DFT results

monoclinic CaYCrTcO6 in No. 4 by r2SCAN+U with independent particles and r2SCAN+U's gap, at long wavelengths -> long-wavelength birefringence in the independent-particle approximation 0.032, static refractive index in the independent-particle approximation 2.39
rhombohedral TlIn7S8 in No. 160 by r2SCAN+rVV10 with independent particles and HSE06's gap, at long wavelengths -> long-wavelength birefringence in the independent-particle approximation 0.186, static refractive index in the independent-particle approximation 2.62
orthorhombic CuGeO3 in Pmma by r2SCAN+U+rVV10 with independent particles and r2SCAN+U+rVV10's gap, at long wavelengths -> long-wavelength birefringence in the independent-particle approximation 0.157, static refractive index in the independent-particle approximation 1.98
orthorhombic GeSeS in No. 59 by r2SCAN+D4 with independent particles and HSE06's gap, at long wavelengths -> long-wavelength birefringence in the independent-particle approximation 0.132, static refractive index in the independent-particle approximation 2.55
monoclinic Mg3As2I12 in No. 10 by r2SCAN with independent particles and HSE06's gap, at long wavelengths -> long-wavelength birefringence in the independent-particle approximation 0.148, static refractive index in the independent-particle approximation 2.32
rhombohedral InAlS2 in No. 160 by r2SCAN with independent particles and HSE06's gap, at long wavelengths -> long-wavelength birefringence in the independent-particle approximation 0.004, static refractive index in the independent-particle approximation 2.49
tetragonal CaLaZnNbN4 in No. 82 by r2SCAN with independent particles and HSE06's gap, at long wavelengths -> long-wavelength birefringence in the independent-particle approximation 0.193, static refractive index in the independent-particle approximation 2.58
tetragonal Zn2SnS2Cl4 in No. 115 by r2SCAN+rVV10 with independent particles and HSE06's gap, at long wavelengths -> long-wavelength birefringence in the independent-particle approximation 0.015, static refractive index in the independent-particle approximation 1.99